Calculated properties

hydroxylated m-HfO2(-111) with 2.3 terminal and 2.3 bridging OH groups per nm², gain peak (mostly the O-H stretch of weakly hydrogen-bonded OH bonded to Al and Hf) in the infrared difference spectrum (after less before, reacting groups only, field normal to the surface, 20 cm-1 line width) of the step O-H* + AlEt3 → O-AlEt2* + C2H6, cell covering 1.3 square nanometres by r2SCAN+rVV10 (remark: such values missed their lab check in r2SCAN+rVV10; the product may have lower forms) → vibrational frequency in the harmonic approximation 3714 cm-1